crystal	symmetry	system	theory	remark	result
Ba2MgMoO6	Fm-3m	Ba vacancy	HSE06	further charges may be stable	(2+/2-) thermodynamic transition level above the valence band edge 1.09 eV; (2+/2-) thermodynamic transition level below the conduction band edge 2.36 eV
half-Heusler ZrRhSb	-	Zr vacancy	r2SCAN with HSE06 band edges	further charges may be stable	(3-/4-) thermodynamic transition level above the valence band edge 0.79 eV; (3-/4-) thermodynamic transition level below the conduction band edge 0.74 eV
YNiGa2	#63	isolated Pd solute atom	r²SCAN	it replaces Ni; with a chemical potential of -0.46 eV for the replaced atom	heat of solution ΔH_sol from the pure element -0.94 eV
alpha-Al2O3	R-3c	C on Al's site next to a vacancy of Al	PBE0	C_Al–v_Al(-5) may not be converged; the host may rearrange around C_Al–v_Al(-7); C_Al–v_Al(-7) may not be converged	(5-/7-) thermodynamic transition level above the valence band edge 7.49 eV
BiGeTe3	P-31m	(11-26) surface, ending in Te (out of BiGeTe3) over Ge0.5Te1.5 (out of BiGeTe3), BiGe0.5Te1.5 (out of BiGeTe3), BiGeTe2 (out of BiGeTe3) and BiGeTe3	r2SCAN+rVV10	-	specific surface energy 0.3 J/m2
Cs2Te3	Cmc21	Te vacancy, site 8b at 0.25 0.33 0.85	r2SCAN+rVV10 with HSE06 band edges	-	(2+/+) thermodynamic transition level above the valence band edge 0.27 eV; (2+/+) thermodynamic transition level below the conduction band edge 0.89 eV; (+/0) thermodynamic transition level above the valence band edge 0.41 eV; (+/0) thermodynamic transition level below the conduction band edge 0.75 eV
GaP	-	As_i diffusion, singly positive	HSE06	-	activation energy for 3D migration 0.89 eV
ZrSiO4	#141	F_i diffusion, zircon-type, singly positive	r²SCAN	At the highest saddle the closed shell isn't the lowest electronic state	E_m along [0 1 0] 1.71 eV; upper bound for the barrier height of long-range 3-D migration 1.87 eV
Ba2AgSb	#225	Te-on-Sb substitution	DD-RSH-CAM	-	(+/0) thermodynamic transition level above the valence band edge 0.34 eV; (+/0) thermodynamic transition level below the conduction band edge 0.00 eV
Si2Se(010) surface	#63	outermost layer Se, subsurface Si	r2SCAN+rVV10	-	E_cleav 18.6 meV Å⁻²; mean tensile surface stress (τ_11 + τ_22)/2 0.1 N/m
wurtzite CdSe	#186	Cr-on-Cd substitution	r2SCAN+rVV10 with HSE06 band edges	-	zero-phonon line energy E_ZPL for capture of an electron by the defect with charge +1 0.85 eV; d_FC (electron capture, initial charge state +1) 0.29 eV; mean phonon energy E_ph for capture of an electron by the +1 charge state 21 meV; lower-bound estimate of the Huang–Rhys parameter S for electron trapping in charge state +1 14.3; classical barrier for nonradiative electron capture in the +1 charge state 0.27 eV; emission maximum assuming radiative electron capture by a center of charge +1 0.56 eV
L12 Ni3Ge	Pm-3m	dilute Ca solute	r²SCAN	it replaces Ge	enthalpy of dissolution per solute atom at saturation 2.39 eV; ΔV on adding the solute 9.3 Å³ per solute atom